First-principles data

## TiRuSi [Pnma, No. 62], Ge atom occupying a Si lattice site, 1 of 8 replaced
HSE06 results
ΔE_sub: 0.71 eV

## La3CoSn [Pm-3m, No. 221]
HISS results
mean density of states in a window of roughly ±0.4 eV centred on EF: 0.536 states/eV per atom

## (110)-oriented Sc2CoGa surface [Fm-3m, No. 225], 6.8 Å thick film
r2SCAN results
remark: not the ground state; doubtful
work function: 3.91 eV

## Lu2Te3 [R-3, No. 148], Sc atom occupying a Lu lattice site (site 2 of 3), 1 of 12 replaced
r2SCAN results
ΔE_sub: 0.31 eV

## InNbO3 [R-3], sheet, 2 layers
mBEEF results
calculated band-gap energy: 0.97 eV

## MgPt2 [I41/amd, No. 141], neutral Mg on the Pt site (next to 4 Mg and 8 Pt), 24-atom supercell, Mg-rich conditions
HSE06 results
remark: doubtful: it includes the strain energy of another functional's geometry
defect formation energy: -1.79 eV

## (110)-oriented CoPt2Pd surface [P4/mmm, No. 123], 5.7 Å thick film
HSE06 results
calculated band-gap energy: 0.00 eV

## Au4ZnCdSi2Se8 [Pm]
PBEsol results
formation energy: -0.23 eV/atom

## Ni, vanadium substitutional, 1 of 27 replaced
r2SCAN results
degree of spin polarisation around EF: -67.96 %
largest local spin magnetic moment μ_spin: 0.796 μ_B

## AgAu3Hg2O8 [P-1]
optB88-vdW results
remark: doubtful
direction-averaged hole mass mh (harmonic mean): 3.746 m₀

## (010)-oriented Pb2FeBiO6 surface [C2/m, No. 12], 11.3 Å thick film
LDA results
remark: not the ground state; doubtful: it includes the strain energy of another functional's geometry
surface energy per unit area: 0.86 J/m^2

## Cr5Co [Cmmm]
MACE-MPA-0 (machine-learned potential) results
formation energy: 0.09 eV/atom

## ordered Mg0.125Cd0.5Hg0.375S [P3m1, No. 156], neutral vacant Cd site (site 4 of 4), 48 atoms per supercell
GAM results
remark: doubtful: the moment doesn't fit the electron count, so bands are partly filled on this k-mesh
total spin magnetic moment of the cell: 1.514 μ_B
largest local spin magnetic moment μ_spin: 0.265 μ_B

## K4ZnAsP [R3m]
PBEsol results
modulus of rigidity (Hill average): 8.32 GPa
Hill Young's modulus EH: 21.53 GPa
ω_max(Γ) of the simulation cell: 393.6 cm-1
E_mix (ref. K4ZnP2 and K4ZnAs2, both R-3m): 0.867 meV atom⁻¹
Poisson's ratio νH in the Hill approximation: 0.294
aggregate compressional wave velocity VP: 3.554 km s⁻¹

## K3CoN6O12 [Fm-3], neutral O interstitial, 44-atom cell, from the pure elements
PBEsol results
defect formation energy: -0.04 eV

## Ti2GaN [P63/mmc], Sn substituting for Ga, 1 in 8
HSE06 results
mean density of states in a window of roughly ±0.4 eV centred on EF: 0.318 states/eV per atom

## ordered Ga0.75Al0.25P0.25As0.75 [Pc, No. 7], Sn atom occupying an Al lattice site, 1 of 4 replaced
r2SCAN results
unit-cell edge length a: 6.941 Å
unit-cell parameter b: 6.927 Å
c: 6.926 Å
mean dopant-site bond length (CN = 4): 2.665 Å
ΔV_atom/V_atom: 1.589 %

## RuB2 [Pmmn, No. 59]
r2SCAN results
mean density of states in a window of roughly ±0.4 eV centred on EF: 0.228 states/eV per atom

## Mg2TiO4 [Pbam, No. 55], neutral vacant Ti site, pure-element reservoirs, 28-atom supercell
optPBE-vdW results
remark: doubtful: it includes the strain energy of another functional's geometry
defect formation energy: 15.00 eV

## (110)-oriented CoPd3 surface [P4/mmm, No. 123], 3.8 Å thick film
HSE06 results
remark: doubtful: it includes the strain energy of another functional's geometry
surface energy per unit area: 1.58 J/m^2

## (10-10)-oriented Ca2MgRh3 surface [P63/mmc, No. 194], 14.2 Å thick film
vdW-DF3-opt1 results
mean density of states in a window of roughly ±0.2 eV centred on EF: 0.899 states/eV per atom

## Ti11Sb5 [C2]
GAM results
mean density of states in a window of roughly ±0.4 eV centred on EF: 1.049 states/eV per atom

## Al2Ge2O7 [P21/m, No. 11], neutral Al on the Ge site (site 1 of 2), pure-element reservoirs, 44-atom supercell
MACE-MPA-0 (machine-learned potential) results
defect formation energy: -3.26 eV

## Ga4BAs5 [R3m, No. 160]
HSE12s results
calculated largest gap near EF: 0.637 eV
calculated ε(lowest unoccupied) − ε(highest occupied): 0.637 eV